Compound & Space group & System & Functional & Remark & Result \\
\hline
initially clean amorphous Al$_{2}$O$_{3}$ with 0.9 O atoms per nm² replaced by S & - & reaction O(surface) + 1/2 S2(g) → S(surface) + 1/2 O2(g), 1.11 nm² cell & rev-vdW-DF2//r2SCAN+rVV10 & not checked against measurements; one patch of a glass that a learned potential made & mean reaction energy (from zero up to this coverage) 1.87 eV \\
α-cristobalite SiO2(101) with 4.9 single silanols per nm² & - & etch step (*O)3Si(SH) + HF(g) + H2O(g) → (*O)3SiF + H2O(g) + H2S(g) (HF replacing SH, with H2O as the proton's relay), 1.63 nm² cell & HSE06-D3(BJ)//r2SCAN+rVV10 with a ωB97M-V cluster correction & r2SCAN+rVV10 missed its lab check on barriers & activation barrier (from the adsorbed state) 1.40 eV \\
C & Fd-3m & Li on C's site, charge +1, spin 1, about C3v symmetry, nucleus: C with 3 C at 1.51 Å and 1 Li at 2.24 Å, 2.78 Å from the atom with the most spin & PBEsol on HSE06 geometries & may be spin-contaminated & isotropic ¹³C hyperfine coupling a -8.16 MHz; axial ¹³C hyperfine coupling b (A∥ = a + 2b) -5.33 MHz; net spin on the atom (in its Voronoi cell) -0.092 electrons \\
2H-aluminum nitride & - & Cl atom occupying a N lattice site, net spin 0 μB at charge +2 and 1 μB at charge +1 & DD-r2SCAN & - & mass-weighted displacement ΔQ between the charge states (+2/+1) 1.90 amu^½ Å; largest displacement of an atom between the charge states (+2/+1) 0.24 Å \\
amorphous HfO2 with 6.7 F per nm² & - & C atom (bonded to 3 H and In; C-In 2.19 Å) of intact adsorbed InMe3, coverage 0.84 per nm² & r2SCAN+rVV10 & one small patch, and a learned potential made the glass; the surface is metastable, as it has a lower form & bond length C-H 1.09 Å; height above the adsorbate-free surface's top heavy atom -0.6 Å \\
non-crystalline As$_{2}$Se$_{3}$ & - & reaction Se-Se + H2O → Se-OH + H-Se of one molecule with one Se-Se bond, at one 2.31 Å bond picked as typical, with the attacked Se bonded to 1 Se and 1 As, and the leaving Se to 1 Se and 1 As at an angle of 103° to the bond & PBE0-D3(BJ) on r2SCAN+rVV10 geometries & not checked against measurements; a learned potential made the glass & energy of the molecule beside the bond before it reacts (relative to the free gas and the empty glass) -0.57 eV \\
cubic Y2O3 & Ia-3 & Si on Y's site next to interstitial O, charge -1, C1 symmetry, local vibrational mode: the 4th highest of 5 found about its light atoms & r2SCAN & its lab check passed, but had no case like this & harmonic wavenumber 801 cm-1; harmonic wavenumber (³⁰Si in place of ²⁸Si at the defect's Si) 798 cm-1 \\
β-silicon nitride & P6$_{3}$/m, no. 176 & C atom occupying a Si lattice site, net spin 1 μB at charge +1 and 0 μB at charge 0 & HISS & - & mass-weighted displacement ΔQ between the charge states (+1/0) 3.94 amu^½ Å; largest displacement of an atom between the charge states (+1/0) 0.68 Å \\
wurtzite gallium nitride & - & missing N atom neighboring a Mn atom occupying a Ga lattice site, charge -1, spin 2, about C1 symmetry, nucleus: Mn with 3 N at 2.10 to 2.14 Å, part of the defect and with the most spin & HSE06 & transition-metal guests' couplings missed their lab check; may be spin-contaminated; the orbital term is left out, and may be large & isotropic ⁵⁵Mn hyperfine coupling a -116 MHz; axial ⁵⁵Mn hyperfine coupling b (A∥ = a + 2b) 9.99 MHz \\
zinc-blende indium phosphide & - & missing P atom neighboring a N atom occupying a P lattice site, charge -1, C1 symmetry, local vibrational mode: the 2nd highest of 3 & PBEsol at r2SCAN's lattice & - & harmonic wavenumber (64-site cell, one k-point) 456 cm-1 \\
thermal ALD of Ni2Al3 on Al-terminated Ni2Al3(10-11) from Ni(iPr-dad)2, then Al(CH3)2Cl, then H2 & - & doses: 10 Pa for 2 s then 100 Pa for 10 s then 100 Pa for 10 s, with 5 s purges, iPr-dad: 1,4-diisopropyl-1,4-diazabutadiene & a mean-field microkinetic model on RPBE//rev-vdW-DF2 (worse than guessing on published processes) & this model missed its lab check; the precursor already loosens a ligand as it lands; the model has no sink for the precursor's carbon, so any that stays limits growth; saturation is unsure, as dense layers rebuild the surface; no growth of Ni2Al3, with solid C favoured; that may be false, as this functional puts deposition too far uphill & net Al growth per cycle (200 °C) 0.00 atoms/nm²; net Ni growth per cycle (200 °C) 0.00 atoms/nm² \\
N-covered Al(100) at a coverage of 3.1 N atoms/nm², starting from the clean surface & - & removal of one surface atom as Al(g), 1.27 nm² cell & rev-vdW-DF2//r2SCAN+rVV10 & not checked against measurements; a rebuilt layer, which a real surface needn't reach; an upper bound & removal energy (at the easiest site found, with any ligands taken from the surface) 3.96 eV \\
MoSi2 & I4/mmm & cleavage through a sheet of Ni on Mo sites in the (001) plane, C11b structure, 2.44 Ni per nm² or 1 per 4 primitive cells of the plane, neutral cell, cut between atomic planes 1.33 Å apart, with Si outermost on both sides & RPBE on rescaled r2SCAN geometries & not checked against measurements & change in the relaxed work of separation per Ni atom (its segregation energy from the crystal to the new surface, negative if it embrittles) -1.93 eV; relative change in the relaxed work of separation (from the pure crystal's) -17.1 %; relaxed work of separation (both faces together) 3.60 J/m² \\
non-crystalline ZrSiO$_{4}$ & - & one Ar atom, at one cell's bottleneck, in a ring of 3 Zr, 4 Si and 7 O atoms, centred 1.46 Å from the nearest atom of the undisturbed glass, closest contact Ar to O 2.47 Å & r2SCAN+rVV10 & a learned potential made the glass; bonds of the glass change & length of the hop over the barrier 4.6 Å; largest net move of an atom of the glass in the hop over the barrier 1.0 Å; barrier of that single hop from its shallower side (at coarser settings) 1.21 eV; barrier of that single hop from its deeper side (at coarser settings) 3.11 eV \\
TiN(110)/Pca2_1-Hf$_{0.5}$Zr$_{0.5}$O$_{2}$(001)/TiN(110) heterostructure under short-circuit boundary conditions & - & 8 cation planes thick, ordered alloy, rock-salt TiN strained to fit the film, abrupt single-domain model, polarization counted from cubic fluorite & LDA on r2SCAN+rVV10 geometries & not checked against measurements & out-of-plane electric field in the film (negative if it opposes the polarization) -7.5 MV/cm \\
4H-silicon carbide & - & Cl atom occupying a C lattice site neighboring a Be atom occupying a Si lattice site, on the hexagonal site of C and the quasi-cubic site of Si, net spin 0 μB at charge +1 and 1 μB at charge 0, in a metastable form at charge +1 & r2SCAN & depends on the cell's size; such values missed their lab check & relaxation energy (charge +1, from the geometry of charge 0) 0.70 eV; Huang Rhys factor (charge +1, from the geometry of charge 0) 13; effective phonon energy (charge +1, along the +1/0 configuration coordinate) 52 meV; relaxation energy (charge 0, from the geometry of charge +1) 0.44 eV; Huang Rhys factor (charge 0, from the geometry of charge +1) 8.4; effective phonon energy (charge 0, along the +1/0 configuration coordinate) 46 meV \\